transition-state theory on r²SCAN+rVV10 run on pristine (100) surface of TiN, Mo(CO)6 adsorbed on a full inhibitor layer of butyltrihydroxysilane (bound by Si(nBu)(OH)3 → SiC4H11O3* + ½ H2; 5.6 per nm²), lateral cell area 1.78 nm², under 10 Pa of gas (remark: not checked against measurements; with estimated vibrations) finished: log10(θ) at adsorption-desorption equilibrium for the intact molecule, 250 °C, reactions ignored = -10.3
transition-state theory on optB88-vdW//r²SCAN+rVV10 run on pristine Ru(0001), reaction Si(OH)(OtBu)3 → Si(OH)(OtBu)2* + OtBu* (Si(OH)(OtBu)3 = tris(tert-butoxy)(hydroxy)silane) at a full inhibitor layer of butanethiol (bound by BuSH → C4H9S* + ½ H2; 5.7 per nm²), lateral cell area 1.57 nm², under 10 Pa of gas (remark: not checked against measurements; a surface atom is drawn up, over an unknown barrier; from a constrained structure, not a true saddle; the final products' energy is unknown; with estimated vibrations) finished: log10 of the net rate per site in s⁻¹ at 150 °C, for this reaction in the absence of competing ones = -77.1, log10 of the net rate per site in s⁻¹ at 250 °C, for this reaction in the absence of competing ones = -63.2, log10 of the net rate per site in s⁻¹ at 350 °C, for this reaction in the absence of competing ones = -53.7
transition-state theory on rev-vdW-DF2//r²SCAN+rVV10 run on bare W(110), reaction C4H9S* + H2O → BuSH + OH* at a full inhibitor layer of butanethiol (bound by BuSH → C4H9S* + ½ H2; 6.1 per nm²), 1.48 nm² cell, gas at 10 Pa (remark: r2SCAN+rVV10 missed its lab check on layers' densities and losses) finished: log10(k_−1/s⁻¹) for the reverse step at 250 °C = 11.8, Arrhenius desorption energy E_des of the gaseous product, T = 250 °C = 0.94 eV, log10 of the first-order rate constant for desorption of the gaseous product in s⁻¹ at 250 °C = 9.6, log10 of the reaction probability at 250 °C = -10.6
transition-state theory on r²SCAN+rVV10 run on pristine Cu(111), reaction Ru(C6H6)(chd) → C12H13Ru* + H* (by C-H scission; Ru(C6H6)(chd) = (benzene)(1,3-cyclohexadiene)ruthenium) at a full inhibitor layer of butanethiol (bound by BuSH → C4H9S* + ½ H2; 6.1 per nm²), lateral cell area 1.48 nm², under 10 Pa of gas (remark: not checked against measurements; a surface atom is drawn up, over an unknown barrier; from a constrained structure, not a true saddle; the final products' energy is unknown; with estimated vibrations) finished: log10 of the net rate per site in s⁻¹ at 150 °C, for this reaction in the absence of competing ones = -53.9, log10 of the net rate per site in s⁻¹ at 250 °C, for this reaction in the absence of competing ones = -43.8, log10 of the net rate per site in s⁻¹ at 350 °C, for this reaction in the absence of competing ones = -36.8
transition-state theory on r²SCAN+rVV10 run on methylated amorphous SiO2 with 2.8 × 10¹⁴ Si-CH3/cm² and 1.4 × 10¹⁴ OH/cm² (SiOCH model), hydridodimethylaluminium adsorbed on a full inhibitor layer of (dimethylamino)trimethylsilane (bound by SiMe3(NMe2) + H* → SiC3H9* + C2H7N; 0.7 per nm²), 1.45 nm² supercell (remark: not checked against measurements; one patch of a glass that a learned potential made; the slab may have a lower form; with estimated vibrations) finished: Arrhenius E_a for molecular desorption at 250 °C = 0.84 eV, lg(A/s⁻¹) for desorption of the undissociated molecule, T = 250 °C = 19.0, log10 of the first-order rate constant for molecular desorption in s⁻¹ at 150 °C = 9.0, log10 of the first-order rate constant for molecular desorption in s⁻¹ at 250 °C = 10.9, log10 of the first-order rate constant for molecular desorption in s⁻¹ at 350 °C = 12.2
transition-state theory on optB88-vdW//r²SCAN+rVV10 run on amorphous HfO2 with 6.7 OH per 100 Å² of surface, reaction O-H* + Hf(NMe2)4 → O-Hf(NMe2)3* + HNMe2 (Hf(NMe2)4 = tetrakis(dimethylamido)hafnium) at a full inhibitor layer of pinacolborane (bound by HBpin + H* → BC6H12O2* + H2; 3.3 per nm²), lateral cell area 1.19 nm², under 10 Pa of gas (remark: not checked against measurements; from a constrained structure, not a true saddle; one patch of a glass that a learned potential made; the final products' energy is unknown; with estimated vibrations) finished: log10 of the net rate per site in s⁻¹ at 150 °C, for this reaction in the absence of competing ones = -75.2, log10 of the net rate per site in s⁻¹ at 250 °C, for this reaction in the absence of competing ones = -61.8, log10 of the net rate per site in s⁻¹ at 350 °C, for this reaction in the absence of competing ones = -52.7